Calculated properties

Crystal, Symmetry, System, Functional, Result, experimental value
MoRe₇Al₄, "P4mm, No. 99", -, r2SCAN, modulus of rigidity 137 GPa; modulus of elasticity in tension 351 GPa, -
L12 Fe₃Al, "Pm3̄m, No. 221", (110) facet, r2SCAN, surface energy per unit area 2.44 J/m^2, -
HfW₈Al, "P4/m, No. 83", -, r2SCAN, total magnetic moment per atom 0.00 μ_B/atom, -
hexagonal Mn3Ge, P63/mmc, -, r2SCAN, calculated E_g 0.00 eV, "Mn3Ge (phase not stated): band gap = 0 eV (a metal, no gap)"
BaRh₈Ga₆Bi₂, "P4/mmm, No. 123", -, r2SCAN, modulus of rigidity 49 GPa; modulus of elasticity in tension 128 GPa, -
Na₆HgTe₃, "I4/mmm, No. 139", -, r2SCAN+rVV10, mean atomic volume 29.8 Å3/atom, -
Ba₆Sr₄V₆O₂₅, "P3, No. 143", -, r2SCAN, formation enthalpy -3.10 eV/atom, -
Ir3Te2Se6, R-3, (10-11) surface, RPBE, DFT (RPBE) adsorption energy for C* 2.68 eV, -
Ca₂Bi₂O₇, "C2/c, No. 15", (100) facet, r2SCAN, surface energy per unit area 1.44 J/m^2, -
La₂NiHfO₆, "P2₁/c, No. 14", (012) facet, r2SCAN+U, surface energy per unit area 1.39 J/m^2, -
Ti₃Ni, "Pm3̄n, No. 223", -, r2SCAN, bulk modulus K 139 GPa, -
LiMgInTeO₆, "Pna2₁, No. 33", -, r2SCAN+rVV10, total magnetic moment per atom 0.00 μ_B/atom, -